Calculated properties

| crystal | case | method | remark | ¹⁷O C_Q [MHz] |
|---|---|---|---|---|
| amorphous InGaZnO4 of low density (5.53 g/cm³) | O atom (bonded to 1 In and 2 Ga; 3.97 Å from the defect) (the higher in coupling of 2 such) at interstitial H (charge +1; as a hydroxyl; nearest metals Zn at 2.3 Å, Zn at 2.4 Å, In at 2.5 Å, Ga at 2.7 Å and Ga at 3.4 Å) | HSE06 on r2SCAN geometries | such values missed their lab check; a learned potential made the glass | 6.24 |